DFT results

HfTi2Sn (space group Cmcm) was studied in DFT (r2SCAN), where its average QTAIM atomic volume of Hf equals 17.8 Å³, its average QTAIM atomic volume of Ti equals 15.2 Å³ and its average QTAIM atomic volume of Sn equals 30.2 Å³.
Ti4RhZn (space group P4/mmm, no. 123) was studied in DFT (r2SCAN), where its ΔEf equals -0.42 eV atom⁻¹.
Li2MnScSe4 (space group P2/m, no. 10) was studied in DFT (r2SCAN), where its saturation magnetization equals 0.29 T and its DOS spin polarization at EF equals 100 %.
LaZrIn2 (space group P4/mmm, no. 123) was studied in DFT (r2SCAN), where its real part ε1 of the complex permittivity for 633 nm light equals -0.80 and its imaginary part of the dielectric constant at a wavelength of 633 nm equals 22.
VSb (space group Pmma, no. 51) was studied in r²SCAN+rVV10, where its worst-axis ρ0λ equals 29.0 ×10⁻¹⁶ Ω m² and its current spin polarization equals 6 %.
Within DFT (r2SCAN), Y3PtSi3 (space group C2/m, no. 12) is found to have an interband part of Im ε(ω) at a photon energy of 3 eV of 14 and an interband part of Im ε(ω) at a photon energy of 5 eV of 9.1.
Within DFT (r2SCAN), LaAgNb2O7 (space group I-4m2) is found to have a ΔEf of -2.77 eV atom⁻¹.
TiNbAu6 (space group C2/m, no. 12) was studied in DFT (r2SCAN), where its electric field gradient Vzz at Ti equals 3.32 ×10²¹ V/m², its Ti quadrupolar asymmetry parameter ηQ equals 0.04, its magnitude of e²qQ/h at the Ti site equals 19.8 MHz, its highest-frequency Ti NQR line equals 4.25 MHz, its electric field gradient Vzz at Nb equals 6.74 ×10²¹ V/m² and its Nb quadrupolar asymmetry parameter ηQ equals 0.08.
As measured, YbS (Fm-3m) has a density of 7.38 g/cm³ and a bulk modulus of 72 GPa (298 K). NaCl-type YbS was studied in DFT (r2SCAN), where its shear modulus of elasticity equals 55.5 GPa, its Young's modulus E equals 131 GPa, its negative ratio of transverse to axial strain equals 0.18, its calculated density equals 7.94 g/cm^3, its bulk modulus (K) equals 67.7 GPa and its AU equals 0.59.
Na3LiMn2O6 (space group C2/m) was studied in r²SCAN+U, where its mean combined spin moment of each Mn atom and the polarization it induces equals 3 μB.
SrCoNiGe2 (space group I-4m2, no. 119) was studied in DFT (r2SCAN), where its worst-axis ρ0λ equals 28.4 ×10⁻¹⁶ Ω m².
TiNi4Zn3 (space group Pmma, no. 51) was studied in DFT (r2SCAN), where its calculated band-gap energy equals 0.00 eV.